DFT results

At the DD-r²SCANH level, ZrSnO4 (space group I41md) shows a calculated bandgap of 4.8 eV.
At the PBE0-1/3 level, rhombohedral potassium strontium phosphide (KSrP) (space group R-3m) shows a calculated bandgap of 2.2 eV.
According to hybrid DFT (HSE06), monoclinic Zn2Rb2OSe2 (space group C2/m) has a calculated bandgap of 3.0 eV.
At the hybrid DFT (HSE06) level, monoclinic strontium stannate (space group C2/m) shows a calculated bandgap of 3.8 eV. As measured, SrSnO3 (perovskite, Pnma) has an optical gap of 4.06 eV.
At the GW (G0W0 from PBE) level, orthorhombic scandium aluminum tantalum oxide (ScAlTa2O8) (space group Cmmm) shows a calculated bandgap of 4.0 eV.
At the hybrid DFT (HSE06) level, kesterite copper zinc germanium sulfide (space group I-4) (ε_biax = -1.5% in the (110) plane) shows a calculated bandgap of 2.1 eV. Experiment gives unstrained Cu2ZnGeS4 (kesterite, I-4) a band gap of 1.85 eV (direct).
According to PBE0, H2HgF4 (space group C2/m) (at 6 GPa) has a calculated bandgap of 5.1 eV.
According to DD-r²SCANH, monoclinic arsenic nitride (space group C2/m) has a calculated bandgap of 2.6 eV.
At the DD-RSH-CAM level, monoclinic BiMgSbF8 (space group Cm) shows a calculated bandgap of 8.1 eV.
At the DFT (r2SCAN) level, monoclinic W2VCN2 (space group C2) shows a calculated bandgap of 0.0 eV.
According to GW (G0W0 from r²SCAN), orthorhombic ordered Si0.75Ge0.25O2 (space group Pmmm) has a calculated bandgap of 7.2 eV.
At the hybrid DFT (HSE06) level, tetragonal ordered MgSe0.5Te0.5 (space group I-42d) shows a calculated bandgap of 3.2 eV.